DFT results

Rh Σ11(332) GB + C (interstitial, site 1) was studied in r2SCAN (our DFT code, on a learned potential's structure, grain ang: 15, mesh ang: 48, relaxed ang: 11), where its mean segregation energy ΔE_seg per point defect equals -0.14 eV.
oxygen on a monolayer of Ir on Pt on Pd(111) at +4% strain was studied in RPA (VASP, free layers: 2, layers: 4), where its adsorption energy E_ads of the O added between 1/2 and 1 ML equals -1.34 eV.
Within the mean of r2SCAN and BEEF-vdW, O* on Pt_ML/Ru(0001) after O2 exposure (1 L, T = 700 K) is found to have a differential O adsorption energy at the final coverage of -0.37 eV and an adsorption energy averaged over all adsorbed O atoms of -0.31 eV.
the Σ11(332) tungsten grain boundary co-doped with interstitial phosphorus (site 2) and interstitial oxygen (site 3) was studied in LDA (CP2K, on a learned potential's structure), where its specific resistance equals 1.667 fΩ m².
Within r2SCAN (our DFT code, on VASP's structure), a substitutional aluminum impurity at the amorphous-Ti0.33Si0.67-on-Si contact (sample 4, atomic plane 1, Si site 3, first shell of 1 Ti and 3 Si) is found to have an impurity segregation energy from the bulk of -1.12 eV and an electron SBH shift of 0.180 eV.
As diffusion along Si⁴⁺–O–Si⁴⁺ in a-SiO2 (model A, crossing 1, ∠Si–O–Si = 119°) was studied in HSE06, where its energy barrier for the hop equals 0.52 eV.
oxygen on a monolayer of Mo on W(110), after 300 L of O2 at 600 K was studied in the mean of r2SCAN and BEEF-vdW, where its differential O adsorption energy at the final coverage equals -3.26 eV and its adsorption energy averaged over all adsorbed O atoms equals -3.82 eV.
O adsorbed on the Hf/Ta/Hf(0001) sandwich structure was studied in the mean of r2SCAN and BEEF-vdW (remark: may be unconverged), where its change in surface work function upon adsorption of 1/4 ML equals -0.11 eV.
a (10-13) grain boundary in Ru with interstitial O at site 1 and substitutional O at the tight site was studied in r2SCAN (our DFT code, on a learned potential's structure), where its specific resistance equals 0.664 fΩ m².
Within r2SCAN (CP2K, on a learned potential's structure, mesh ang: 40, transmission mesh ang: 220), a Σ9(221) GB in rhodium with B (site 1), N (site 2) and S (site 3) interstitials is found to have a specific resistance of 0.792 fΩ m².
Within HSE06 + spin-orbit coupling, C for Si in plane 4 (site 2, with 4 Si as neighbours) at a contact of amorphous Ti0.50Si0.50 on Si, sample 26 is found to have an impurity segregation energy from the bulk of -0.07 eV and an electron SBH shift of 0.031 eV.
Within r2SCAN (our DFT code, on a learned potential's structure, cutoff ev: 650, lead ang: 30, mesh ang: 28, transmission mesh ang: 130), a Σ3(111) molybdenum grain boundary with carbon segregated to interstitial site 1 is found to have a specific resistance of 1.134 fΩ m².
oxygen adsorbed on Ta(110) strained by -2% was studied in BEEF-vdW (Quantum ESPRESSO, free layers: 2, k points: 12, layers: 4), where its O adsorption energy at 1/4 ML coverage equals -4.79 eV and its change in surface work function upon adsorption of 1/4 ML equals -0.21 eV.
Within MP2 (PySCF, basis: jun-cc-pV(Q+d)Z), the pathway for AlCl insertion into the H3Si-GeH3 bond is found to have a barrier to insertion of 108.94 kJ mol⁻¹.
O* on Rh_ML/Ru(0001) after O2 exposure (100 L, T = 300 K) was studied in kinetic Monte Carlo on the mean of r2SCAN and BEEF-vdW, where its oxygen coverage equals 0.34 ML.
Within r2SCAN (CP2K, on a learned potential's structure, repeats: 2x2x1), the Li jump along O–Si⁴⁺–O in Si(001)/SiO2 interface model A strained by +1.0% with a net charge of +1 (around 30, Si–O–Si bond angles of 161° and 154°) is found to have an energy barrier for the hop of 0.83 eV.
a Σ5(310) GB in Cu with S substituted at the compressed site was studied in r²SCAN, where its excess volume per unit area equals 0.920 Å and its specific resistance equals 0.794 fΩ m².
In for Si in plane 3 (site 1, with 4 Si as neighbours) at a contact of amorphous Ti0.50Si0.50 on Si, sample 7 was studied in r2SCAN (VASP, unrelaxed), where its impurity segregation energy from the bulk equals -0.71 eV and its electron SBH shift equals 0.429 eV.
a Σ19(331) boundary in rhodium with oxygen occupying interstitial position 1 was studied in r2SCAN (VASP, on a learned potential's structure, grain ang: 15, mesh ang: 32, relaxed ang: 10), where its mean segregation energy ΔE_seg per point defect equals -1.56 eV.
Within r²SCAN, a Σ13(510) Mo grain boundary with O at interstitial site 1 is found to have an excess volume per unit area of 0.315 Å and a specific resistance of 0.911 fΩ m².
S hopping along Si³⁺-O-Si⁴⁺ at a Si(110)/SiO2 interface, model C (across 13: Si-O-Si 136°) was studied in HSE06 (VASP, on relaxed structures, cutoff ev: 600, fock grid: Normal, force limit: 0.02), where its energy barrier for the hop equals 1.41 eV.
a-SiO2 model B with Na migrating along O-Si(IV)-O around site 40 (Si-O-Si = 129° and 131°) was studied in HSE06, where its energy barrier for the hop equals 1.71 eV.
a Σ11(113) grain boundary in Rh with P in hole 1 was studied in r2SCAN (VASP, on a learned potential's structure, cutoff ev: 450, mesh ang: 32, semicore: True), where its mean segregation energy ΔE_seg per point defect equals -0.92 eV and its grain boundary energy equals -0.75 J/m^2.
Within r2SCAN (CP2K, on a learned potential's structure, mesh ang: 28, transmission mesh ang: 130), a Σ5(210) copper grain boundary with oxygen occupying interstitial position 3 is found to have a specific resistance of 1.249 fΩ m².